First-principles data

Formula, Symmetry, Case, Theory, Remark, Result
amorphous phase of In-Ga-Zn-O with 1:2:1 cation stoichiometry, -, metal with a share of the trapped electrons at interstitial H (charge -1; with two electrons trapped on metals), HSE06 ΔSCF on r2SCAN geometries, "not checked against measurements; a learned potential made the glass; without the cell's charged background, about 0.2 eV higher per unit of positive charge; some sites may ionize in a larger cell; some sites include a lasting rearrangement of the glass; most sites are probably less stable than at charge +1", "Zn 2p binding energy minus its mean value in the defect-free film (averaged over 10 Zn sites) -0.29 eV; lowest Zn 2p binding energy shift among 10 Zn sites with respect to the Zn average in the defect-free film -0.72 eV; Zn 2p binding energy minus its mean over Zn atoms in the defect-free film, highest of 10 sites where the atom in question is Zn 0.15 eV"
gaseous MgMe, -, name: methylmagnesium, binary-encounter-Bethe (BEB) theory on G0W0 levels//ωB97X-D3(BJ), not checked against measurements, total electron ionization cross section at 50 eV 7.41 Å²; total electron ionization cross section at 70 eV 7.18 Å²; total electron ionization cross section at 100 eV 6.51 Å²; total electron ionization cross section at 200 eV 4.70 Å²; total electron ionization cross section at 500 eV 2.58 Å²; total electron ionization cross section at 1000 eV 1.52 Å²
zinc-blende GaP, F-43m, "Sn on P's site, in its lowest form at each charge", DD-r2SCAN, not checked against measurements, "relaxation volume of the defect with charge 0 15.5 Å^3; strain derivative of the formation energy in charge state 0 under tensile biaxial strain in the (001) plane -100 meV/%; minimum ∂E_form/∂ε over orientations, uniaxial tension along [110] with lateral relaxation, charge state 0 -71 meV/%; strain derivative of the defect formation energy for uniaxial stress along [110] (tensile strain positive), charge state 0, maximum over defect orientations -27 meV/%"
"hydroxylated monoclinic HfO2(-111) surface (2.3 terminal OH/nm², 2.3 bridging OH/nm²)", -, "O atom (in C6H14O3V; bonded to V) of the adsorbed product of the step O-H* + VO(OiPr)3 → O-VO(OiPr)2* + iPrOH, coverage = 0.76/nm2", r2SCAN on r2SCAN+rVV10 geometries, the product may have lower forms, "ground-state q_Bader(O) -0.78 e; Q_Bader of O (final state, incl. core-hole charge) -0.51 e; adsorbate Bader electron gain in the core-hole state (overstates charge transfer) 0.40"
a regular Si-Si bond near the interface of SiO2 on relaxed Si0.5Ge0.5(001), -, 0.7 Å into the Si0.5Ge0.5 from interface 2, HSE06, one site in one model; shallow levels aren't counted, thermodynamically stable charge state for all Fermi levels in the Si0.5Ge0.5 gap 0.00 e
low-cristobalite SiO2(101) (single-silanol coverage: 4.9 nm⁻²), -, "band of the O-H stretch of hydrogen-bonded OH bonded to Si (one mode per cell) at the reacting site after the step O-HfCl3* + H2S → O-HfCl2(SH)* + HCl (earlier: HfCl4 binds at O-H and loses Cl as HCl), 1.6 nm² supercell", rev-vdW-DF2, such values missed their lab check in r2SCAN+rVV10; the product may have lower forms, harmonic frequency ω 3251 cm⁻¹
amorphous Ga-Zn oxide (Ga:Zn = 1:2), -, "Ga atom (neighbours O at 1.82, 1.88 and 1.88 Å; nearest metal Zn at 2.74 Å; 1.73 Å from the defect) with the most spin in its sphere at an O vacancy holding one H (charge 0; as H on metal; the missing O was bonded to 1 Ga and 2 Zn; nearest metals Zn at 1.2 Å, Ga at 1.7 Å, Zn at 2.5 Å, Zn at 3.3 Å and Ga at 3.4 Å)", r²SCAN, a learned potential made the glass; it may ionize in a larger cell; this form is never the stable one in HSE06, s-like net spin within the atom's PAW radius 0.093 electrons; p-projected spin density integrated over the atomic PAW sphere 0.092 electrons; d spin density integrated over the atom's PAW sphere 0.003 electrons
a-In-Zn-O (cation ratio In:Zn = 1:3), -, "Zn atom (bonded to 4 O; 3.31 Å from the defect) at an O vacancy holding one H (charge +1; as H on metal; the missing O was bonded to 1 In and 3 Zn; nearest metals Zn at 1.8 Å, Zn at 2.0 Å, In at 2.4 Å, Zn at 2.5 Å and Zn at 3.0 Å)", r²SCAN, such values missed their lab check; a learned potential made the glass, ⁶⁷Zn C_Q 17.5 MHz; EFG tensor asymmetry 0.40
a-Ga-Zn-O (cation ratio Ga:Zn = 5:1), -, "Ga atom (bonded to 4 O; 2.47 Å from the defect) at an O vacancy holding one H (charge +1; as H on metal; the missing O was bonded to 3 Ga; nearest metals Ga at 1.7 Å, Ga at 2.3 Å, Ga at 2.5 Å, Ga at 2.9 Å and Ga at 3.3 Å)", LAK on r2SCAN geometries, such values missed their lab check; a learned potential made the glass, NQCC C_Q for Ga-71 20.9 MHz
bare Mo(110), -, "surface Mo atom (bonded to 10 Mo, and to N of the adsorbate; 0.1 Å above the adsorbate-free surface's top heavy atom) beside intact adsorbed HNEt2, coverage 0.89 per nm²", PBEsol ΔSCF on r2SCAN+rVV10 geometries, "its lab check passed, but had no case like this", "Mo 3d5/2 binding energy (referenced to the Fermi level, calibrated to one measured line) 227.81 eV; Mo 3d5/2 BE shift from the substrate signal -0.09 eV"
the reaction Al(CH3)2Cl* → Al(CH3)Cl* + CH3* on Al/Ir-terminated IrAl(110) precovered with 3.9 Al per nm², -, 1.02 nm² cell, harmonic transition-state theory on r2SCAN+rVV10//rev-vdW-DF2, "the same calculation in rev-vdW-DF2 missed its lab check on clean surfaces' barriers; it may split as it lands; the saddle is mainly another motion than the bond's breaking; may be too fast, as any rise to the separated fragments isn't counted; further bonds break past the saddle", "log10(k1/s⁻¹), forward step, T = 200 °C 6.9; log10(k1/s⁻¹), forward step, T = 300 °C 7.8; log10(k1/s⁻¹), forward step, T = 400 °C 8.5"
unpassivated germanium (100) in the p(2×2) tilted-dimer structure, -, "B atom (bonded to 3 Cl, and to Ge of the surface) of intact adsorbed BCl3, coverage = 0.78/nm2", r2SCAN ΔSCF on r2SCAN+rVV10 geometries, "its lab check passed, but had no case like this; partly dissociated, with a bond stretched by over 18%; at best metastable, as a reacted form is lower; less sure, as electrons probably drifted into a level that the hole pulls down", "B 1s core ionization energy (relative to the vacuum level of the surface with no adsorbate, calibrated using one experimental peak) 196.16 eV"